Computed values

When the band of the O-H stretch of weakly hydrogen-bonded OH bonded to Si (the lower in wavenumber of 2 such; 2 modes per cell) at the reacting site before the step O-H* + MoCl5 → O-MoCl4* + HCl on (101) surface of α-cristobalite SiO<sub>2</sub> with 4.9 Q³ silanols/nm² (1.6 nm² cell) is calculated with DFT (PBEsol) (remark: not checked against measurements), the absolute IR intensity A per cell (E-field perpendicular to the surface) is 30 km/mol.